Q: What does r²SCAN give for SrIrZn2 (R3m)?
A: The heat of formation is -0.35 eV atom⁻¹.

Task: estimate the r²SCAN result for Ni2PtSi2 (P4/mbm).
Answer: heat of formation -0.49 eV atom⁻¹